First-principles data

Within r2SCAN, SnIrS (P21/c, No. 14) is found to have an energy above the convex hull of 110 meV/atom, an E_coh of 4.85 eV/atom, a density ρ of 9.98 g/cm³ and a ΔHf (incl. SOC) of -0.393 eV/atom. Within r2SCAN, KPu2O7 (Cmmm) is found to have a heat of formation of -2.4 eV/atom. Within r2SCAN, SmMn2Si2 (I4/mmm) is found to have a volume per atom of 17 Å³/atom. Within r2SCAN+rVV10, C13H13NO3 (P21, No. 4) is found to have a conduction-band density-of-states effective mass of 8.4 m_0, an effective density of states at the conduction band edge at 300 K of 6.1e+20 per cm³, an energy of the next conduction band above the lowest one of 0.20 eV, a mh* of 10 m_0, a density-of-states mass md* for holes of 6.7 m_0 and a Nv at 300 K of 4.4e+20 per cm³.